First-principles data

According to r2SCAN, ZrTi$_2$Si in I4/mmm, No. 139 has a crystallographic density D$_x$ of 4.98 g/cm3, a decomposition energy (negative if stable) of 118 meV per atom, a crystal binding energy relative to isolated atoms of 5.44 eV atom⁻¹ and a DOS at the Fermi level of 0.77 per eV per atom. According to r2SCAN, Sr$_2$SnWO$_6$ in P-3, No. 147 has a crystallographic density D$_x$ of 6.72 g/cm3, a decomposition energy (negative if stable) of 63 meV per atom, a crystal binding energy relative to isolated atoms of 5.80 eV atom⁻¹ and a DOS at the Fermi level of 0.08 per eV per atom. At the r2SCAN+U level, titanium dioxide-II in Pbcn, No. 60 shows a crystallographic density D$_x$ of 4.31 g/cm3. Experiment gives TiO2 (Pbcn) a density of 4350 kg/m³, or 4.35 g/cm³ (α-PbO2 type, orthorhombic, theoretical (X-ray) density). At the r2SCAN+rVV10 level, CmPS3 in P21/c shows a crystallographic density D$_x$ of 5.68 g/cm3, a decomposition energy (negative if stable) of 199 meV per atom and a crystal binding energy relative to isolated atoms of 4.50 eV atom⁻¹.